Simulation summary

formula & system & functional & remark & Bader effective charge of silicon in the ground state [e] & QTAIM charge of Si in the presence of the core hole, including the hole's charge [e] \\
\hline
dried amorphous SiO2, with strained, exposed Si and 1.4 free OH per nm² & surface Si atom (bonded to 3 O, and to C of the adsorbate; 1.4 Å below the adsorbate-free surface's top heavy atom) beside reacted InMe3 (split into C2H6In (on O) and CH3 (on Si)), coverage 0.69 per nm² & r2SCAN on r2SCAN+rVV10 geometries & one small patch, and a learned potential made the glass; the surface is metastable, as it has a lower form; other products may be lower & 3.13 & 3.04 \\
H-capped Si(111) with H bonded 1:1 to the top-layer Si atoms & surface Si atom (bonded to 2 Si, and to 2 O and Ru of the adsorbate; 0.1 Å above the adsorbate-free surface's top heavy atom; one of 2 alike) beside reacted RuO4 (split into Ru (on Si), 2 × OH (with H from the slab, on Si) and 2 × O (on Si)), coverage 0.87 × 10¹⁴ cm⁻² & r2SCAN on r2SCAN+rVV10 geometries & other products may be lower & 1.01 & 0.57 \\